r2SCAN predicts that a V_O-H_i pair in HfO2 (space group Pca2_1) (charge -1, at a 4-fold site of O, C1 symmetry, atom: the defect's H, with 3 Hf and 4 O as neighbours) has an on-site force constant along the stiffest axis (all other atoms fixed) of 10.2 eV/Å², an on-site force constant along the intermediate principal axis (all other atoms fixed) of 7.17 eV/Å², a smallest eigenvalue of the on-site force-constant matrix with all other atoms held fixed of 3.67 eV/Å² and a H − D isotopic difference in harmonic zero-point vibrational energy (ZPVE) of 73 meV.
r2SCAN gives a N_O-Si_Al pair in corundum (Al2O3) (charge -2, C1 symmetry, atom: the defect's N, with 1 Si and 3 Al as neighbours) an on-site force constant along the stiffest axis (all other atoms fixed) of 38.7 eV/Å², an on-site force constant along the intermediate principal axis (all other atoms fixed) of 27.5 eV/Å² and a smallest eigenvalue of the on-site force-constant matrix with all other atoms held fixed of 16.5 eV/Å².
r2SCAN gives Li_In in bixbyite In2O3 (space group Ia-3) (charge 0, C2 symmetry, atom: the defect's O, with 1 O, 1 Li and 2 In as neighbours) an on-site force constant along the stiffest axis (all other atoms fixed) of 20.5 eV/Å², an on-site force constant along the intermediate principal axis (all other atoms fixed) of 6.21 eV/Å² and a smallest eigenvalue of the on-site force-constant matrix with all other atoms held fixed of 5.37 eV/Å².
r2SCAN gives Be_Ga in beta-Ga2O3 (charge 0, at a 4-fold site of Ga, Cs symmetry, atom: the defect's Be, with 4 O as neighbours) an on-site force constant along the stiffest axis (all other atoms fixed) of 15.7 eV/Å², an on-site force constant along the intermediate principal axis (all other atoms fixed) of 13.1 eV/Å² and a smallest eigenvalue of the on-site force-constant matrix with all other atoms held fixed of 4.47 eV/Å².
r2SCAN gives a B_Si-Sc_Si pair in 4H-SiC (4H polytype, charge -1, Cs symmetry, atom: the defect's B, with 4 C as neighbours) an on-site force constant along the stiffest axis (all other atoms fixed) of 17.4 eV/Å², an on-site force constant along the intermediate principal axis (all other atoms fixed) of 15.4 eV/Å² and a smallest eigenvalue of the on-site force-constant matrix with all other atoms held fixed of 9.62 eV/Å².
r2SCAN gives a N_C-O_C pair in C (space group Fd-3m) (charge 0, Cs symmetry, atom: the defect's O, with 2 C as neighbours) an on-site force constant along the stiffest axis (all other atoms fixed) of 43.4 eV/Å², an on-site force constant along the intermediate principal axis (all other atoms fixed) of 33.5 eV/Å² and a smallest eigenvalue of the on-site force-constant matrix with all other atoms held fixed of 16.5 eV/Å².
r2SCAN gives an O_N-Si_Al pair in wurtzite AlN (charge 0, Cs symmetry, atom: the defect's O, with 3 Al as neighbours) an on-site force constant along the stiffest axis (all other atoms fixed) of 25.9 eV/Å², an on-site force constant along the intermediate principal axis (all other atoms fixed) of 22.5 eV/Å² and a smallest eigenvalue of the on-site force-constant matrix with all other atoms held fixed of 8.76 eV/Å².